According to DFT-PBEsol, the band of the Si-O stretch of OH bonded to Si (mixed with the bend of OH bonded to Si; motion of the slab's own bonds; 6 modes per cell) at the reacting site before the step O-H* + HfCp2Me2 → O-Hf(C5H5)2Me* + CH4 on OH-terminated α-cristobalite SiO2(101) with 4.9 single Si-OH groups per nm² (1.6 nm² per periodic cell) (remark: not checked against measurements) has an infrared intensity (per cell, field normal to the surface) of 380 km/mol.